## VGaI₄ (P2/m, no. 10)
r2SCAN+U+rVV10 results
Drude plasma energy ħΩ_p: 0.82 eV
Fermi-surface rms average of vF: 1.82 ×10⁵ m/s
ρλ: 141 ×10⁻¹⁶ Ω m²
lowest free-carrier plasma energy: 0.14 eV
ħω_p (max): 1.08 eV
ρ × λ (best axis): 83.4 ×10⁻¹⁶ Ω m²